First-principles data

We ran HSE06 on r²SCAN geometries on an O atom (bonded to 1 In, 2 Ga and 1 Zn; 2.80 Å from the defect) at an O vacancy (charge 0; the missing O was bonded to 1 In and 2 Zn; nearest metals In at 1.7 Å, Zn at 1.7 Å, Zn at 2.9 Å, Ga at 3.1 Å and Ga at 3.3 Å) in underdense amorphous InGaZnO4 of density 5.24 g/cm³ (remark: such values missed their lab check; a learned potential made the glass) and found that its quadrupole coupling C_Q of ¹⁷O is -3.49 MHz.